Within r²SCAN+rVV10//rev-vdW-DF2, the reaction Al(acac)Cl2* → Al(acac)Cl* + Cl* on Al-terminated NiAl(100) (acac: acetylacetonate) (remark: the same calculation in rev-vdW-DF2 missed its lab check; an adsorbate has partly split) is found to have an activation barrier relative to the adsorbed reactant of 0.09 eV.
near-interfacial V_O in an amorphous La2O3/SiO2 bilayer, both layers amorphous (0.5 Å from interface 1 on the amorphous La2O3 side) was studied in HSE06 (remark: one site in one model; a metastable level; a nearby site is lower; a lower state of another sort isn't counted; includes a wider rearrangement of the stack; a lower structure may be missing; this method missed its lab check), where its trap energy ET − EV for the +2/+1 transition, with respect to the a-La2O3 valence band equals 3.37 eV.
Within r²SCAN ΔSCF on r²SCAN+rVV10 geometries, an N atom (bonded to 2 C, and to Si of the surface) of intact adsorbed pyridine on clean silicon (111) surface with its 2×2 adatom–rest-atom reconstruction (areal coverage of 0.65 per square nanometer) (remark: the real surface's full reconstruction is left out) is found to have a binding energy Eb of the nitrogen 1s level with respect to the vacuum level of the surface without adsorbates (calibrated to one measured line) of 403.51 eV.
Mg-site Nb in magnesium monoxide (MgO) (charge 0, spin 3/2, about Oh symmetry, nucleus: O with 5 Mg at 2.02 to 2.12 Å and 1 Nb at 2.21 Å, 2.21 Å from the atom with the most spin, mean of 6 alike) was studied in HSE06, where its ¹⁷O isotropic hyperfine coupling constant equals 0.09 MHz, its A_dip(¹⁷O) (A∥ = A_iso + 2A_dip) equals 2.09 MHz, its ¹⁷O NQCC equals -0.67 MHz, its η equals 0.00, its net unpaired spin inside the atomic Voronoi polyhedron equals 0.102 electrons and its Np↑ − Np↓ in the atom's PAW sphere equals 0.032 electrons.
The Cl interstitial in dinickel silicide (Ni2Si) [Pnma] (most stable position, Cl coordination: 4 Ni + 2 Si, Cl source: Cl2(g)) was studied in RPBE on rescaled r²SCAN geometries (remark: not checked against measurements; the small cell strains the interstitial, raising its energy), where its E_sol (no ZPE) equals 5.80 eV and its solution energy with zero-point vibrational energy (ZPVE) evaluated at the r2SCAN level equals 5.83 eV.
An O atom (bonded to 3 In and 1 Ga; 2.98 Å from the defect) at an O vacancy (charge +2; the missing O was bonded to 1 In, 1 Ga and 1 Zn; nearest metals Zn at 2.3 Å, In at 2.4 Å, Ga at 2.6 Å, In at 3.0 Å and In at 3.2 Å) in amorphous In-Ga-Zn-O (In:Ga:Zn = 2:3:1) was studied in r²SCAN (remark: not checked against measurements; a learned potential made the glass; includes a lasting rearrangement of the glass; without the cell's charged background, about 0.2 eV higher per unit of positive charge; with the core hole its sign may differ), where its initial-state contribution to the O 1s binding energy shift from the average over O atoms in the defect-free film equals 1.21 eV and its O 1s binding energy shift without final-state effects, relative to the same atom in the absence of the defect equals 0.22 eV.
Within r²SCAN, Au migration by the vacancy mechanism in W [Pm-3n] (on W's site, paired with a vacancy of W) (remark: not checked against measurements) is found to have a migration barrier in all three dimensions of 3.53 eV, a highest transition-state energy among the impurity hops, referenced to the ground-state impurity–vacancy complex of 2.32 eV and a solute–vacancy binding energy (positive = attractive) of 0.57 eV.
an extra F atom in amorphous Ta50Si20N30 (mean over cells, no tunneling) was studied in RPBE + harmonic transition-state theory on rescaled r²SCAN geometries and vibrations (remark: not checked against measurements; a most stable site has a host atom moved to another place, and a lower one may have been missed; the glass itself settled at a site, which makes this unsure; for H in metallic glasses such barriers are mostly above the measured ones; a learned potential made the glass; may be off by several orders of magnitude), where its decadic logarithm of the 25 °C diffusion constant in m²/s equals -46.3, its decadic logarithm of the 100 °C diffusion constant in m²/s equals -38.4 and its decadic logarithm of the 400 °C diffusion constant in m²/s equals -24.3.
An O atom (bonded to 2 Ga and 2 Zn; 2.73 Å from the defect) at interstitial H (charge +1; as a hydroxyl; nearest metals Ga at 2.2 Å, Zn at 2.4 Å, Zn at 2.6 Å, Ga at 2.9 Å and In at 2.9 Å) in amorphous In-Ga-Zn oxide (In:Ga:Zn = 2:1:3) was studied in LAK on r²SCAN geometries (remark: such values missed their lab check; a learned potential made the glass), where its electric quadrupole coupling constant C_Q of the O-17 nucleus equals -2.95 MHz.
a shorted capacitor of tetragonal (P4mm) KNbO3 (001) between Ru-ended RuAl(001) electrodes (16 cation planes thick, ending in NbO2 below and KO above, CsCl-type RuAl strained to fit the film, abrupt single-domain model, polarized away from the top interface, at the interface that the polarization points away from) was studied in r²SCAN+rVV10 (remark: not checked against measurements; the electrode is strained by up to 5.8%), where its vertical distance between the outermost film cations and the electrode's surface plane equals 2.48 Å, its first-layer buckling of the electrode equals 0.43 Å, its areal Bader charge density of the nearer half of the electrode equals 1.83 e/nm², its mean Bader charge q_Bader of the film's outermost O equals -1.10 e and its maximum height of the film's O atoms above its outermost cation plane equals 0.35 Å.
Within ωB97M-V//r²SCAN+rVV10, the ligand transfer F* + AlCl2(CH3) → Cl* + AlFCl(CH3), which hands Cl to a top Al atom (originally bonded to 4 F and 2 O) on amorphous AlOF (1.39 nm² surface cell) (remark: not checked against measurements; one site of one small amorphous model; the starting site has a lower form) is found to have a relative energy of the most stable bound configuration found, referenced to the separated reactants of -2.08 eV and a ΔE_rxn from the most strongly bound state found to the separated products of 2.12 eV.
Within RPBE on r²SCAN geometries, Ge substituting for Zr in amorphous ZrB2 (averaged over sites) (remark: not checked against measurements; a learned potential made the glass) is found to have a substitution energy relative to bulk Ge and bulk Zr of 3.04 eV.